First-principles data

Task: estimate the DFT (r2SCAN) result for Fe substituting for Cu in Hf3Co2Cu (P4/mmm) (1 in 4) (remark: doubtful: the cells may be in different spin or electronic states, so their differences needn't come from the stated change).
Answer: energy of substitution -2.59 eV